PET-MAD-S 1.6 (machine-learned potential) run on Te [P4/mmm, no. 123] finished: bulk modulus = 48 GPa; vs measured: Te (hexagonal, P3121): bulk modulus = 23.02 GPa
PET-OMAD-S (machine-learned potential) run on WMo3Ir2Pt2 [Pmm2, no. 25] finished: bulk modulus = 307 GPa
MACE-MPA-0+D3(BJ) (machine-learned potential) run on Hf3PtS3Se5 [P3m1] finished: bulk modulus = 44 GPa
CHGNet 0.3.0 (machine-learned potential) run on WGeO4 [Pmn2_1, no. 31] (remark: doubtful: it relaxed to a cell whose proportions differ from the given one's by over 8%) finished: bulk modulus = 154 GPa
PET-OMat-S (machine-learned potential) run on LuScAl4O8 [C2/m, no. 12] finished: bulk modulus = 157 GPa
rev-vdW-DF2 run on Ga2TeSe [P6_3mc, no. 186] finished: bulk modulus = 27 GPa
PET-OMat-S (machine-learned potential) run on Hf3Ge3N8 [R3] finished: bulk modulus = 117 GPa
PET-OMat-S (machine-learned potential) run on AuGa8Sb [C222] finished: bulk modulus = 51 GPa
PBE run on rock salt VN [Fm-3m, no. 225] finished: bulk modulus = 316 GPa; vs measured: VN (B1, Fm-3m): bulk modulus = 268 GPa (film on MgO substrate)
MACE-MPA-0 (machine-learned potential) run on TiSiN2O [Cm, no. 8] finished: bulk modulus = 97 GPa
MACE-MPA-0 (machine-learned potential) run on NaAgS [I4/mmm, no. 139] finished: bulk modulus = 25 GPa
PBEsol run on HfTiSe4 [Pc, no. 7] finished: bulk modulus = 64 GPa